Computed values

[DD-r2SCAN] zinc-blende SiGe [F-43m], Mn on Si's site, an ordered alloy, net spin 3 μB at charge 0 and 4 μB at charge -1 (remark: may be a broken-symmetry spin state): configuration-coordinate difference ΔQ between the q = 0 and q = -1 equilibrium geometries = 1.81 amu^½ Å, largest atomic displacement between the 0 and -1 charge states = 0.07 angstrom
[HSE06 on r2SCAN geometries] InGaZnO4 quenched into the amorphous state at 270 K ps⁻¹, O atom (bonded to 1 In, 1 Ga and 1 Zn; 2.69 Å from the defect) at an O vacancy holding one H (charge -1; as H on metal; the missing O was bonded to 2 In, 1 Ga and 1 Zn; nearest metals Ga at 1.8 Å, Zn at 1.9 Å, In at 2.3 Å, In at 3.5 Å and In at 3.6 Å) (remark: such values missed their lab check; a learned potential made the glass; metals trap two of the electrons, and in HSE06 such forms are almost never as stable as charge +1; includes a lasting rearrangement of the glass): ¹⁷O quadrupole coupling constant (C_Q) = 2.47 MHz
[r2SCAN on r2SCAN+rVV10 geometries] bare NiAl(110) surface, surface Al atom (bonded to 6 Ni and 4 Al, and to Mo of the adsorbate; 0.1 Å above the adsorbate-free surface's top heavy atom; one of 2 alike) beside reacted Mo(CO)6 (split into C5MoO5 (on Al and Ni) and CO (on Ni)), coverage 1.08 per nm² (remark: other products may be lower): ground-state Bader charge of Al = 1.53 e, Bader charge on Al in the core-hole state, including the charge of the hole = -0.04 e, range of initial-state Al 2p3/2 core-level shifts among like atoms (max − min) = 0.13 eV
[rev-vdW-DF2//r2SCAN+rVV10] bare Mo(110) facet, reaction AlHMe2 → AlMe2* + H* (dissociative adsorption), 1.12 nm² cell (remark: not checked against measurements): ΔE_ads before reaction (negative if bound) = -2.56 eV, product energy referenced to the separated reactants = -2.60 eV
[rev-vdW-DF2//r2SCAN+rVV10] a-SiO2 surface, OH coverage 4.1 nm⁻², etch step (*O)SiF3 + CF2(g) → SiF3-CF2-*O (CF2 inserting into the Si-O back bond; once the site has reacted with 2 HF), at a site where one Si atom starts bonded to F at 1.56, F at 1.57, F at 1.57, O at 1.60 Å, 1.45 nm² cell (remark: r2SCAN+rVV10 missed its lab check on barriers; one patch of a glass that a learned potential made; one site of one small amorphous model; the surface is metastable, as it has a lower form): intrinsic barrier from the adsorbed state = 0.63 eV, E_TS − E_separated reactants = 0.26 eV, transition-state energy relative to the final state, E_TS − E_FS = 1.12 eV
[r2SCAN+rVV10] monoclinic (P21/c) ZrO2 with La on 6.25% of the cation sites and compensating vacancies on 1.56% of the O sites, with the dopants filling adjacent cation planes in turn, normal to the polar phase's c axis, stress-free, Zr30La2O63 cell: mean Bader net atomic charge on lanthanum = 2.10 e, mean Bader net atomic charge on zirconium = 2.68 e, mean Bader net atomic charge on oxygen = -1.34 e
[r2SCAN+rVV10] a free-standing (101) film of 6 cation layers cut from tetragonal (P42/nmc) HfO2, indexed on a 3.6 × 3.6 × 5.2 Å cell, bare, doped with 1 Ce for Hf per 45 Å² cell, dopants in the outermost cation layer (remark: not checked against measurements; the doped film is only metastable; the k-mesh can miss a band edge): IP (surface near the dopants) = 6.73 eV, ionisation potential of the surface furthest from the dopants = 7.16 eV, dopant-side electron affinity = 4.81 eV, electron affinity (E_vac − E_C), far face = 5.24 eV, calculated bandgap (counting any surface states) = 1.92 eV
[rev-vdW-DF2] reaction Mo(N(CH3)2)* + H* → Mo* + HN(CH3)2* on Si-terminated tetragonal MoSi2(112) (remark: this method missed its lab check; the saddle is only one stage's, and another may be higher; DFT didn't follow the whole path): activation energy E_a (reference: reactants adsorbed separately) = 1.49 eV